The recoil ejection of O from the surface of rearranged form of fluorinated β-Ga2O3(010), with terminal F and bridging F (kick along the outward normal to the O atom, which has 3 O-Ga bonds to the surface and lies 1.75 Å below the highest atom, 1.37 nm² cell at 0 K, one trajectory after a recoil of 9.664 eV) was studied in r²SCAN molecular dynamics, where its local magnetic moment in the atomic spheres of the O at 74.83 fs equals 1.55 μ_B and its local magnetic moment in the atomic spheres of the O at 95.83 fs equals 1.57 μ_B.